Calculated properties

1. Y2Ni2Sn, (010) film, about 11 Å thick, with Pt for the outermost Ni: HISS calculated VBM–CBM gap 0.00 eV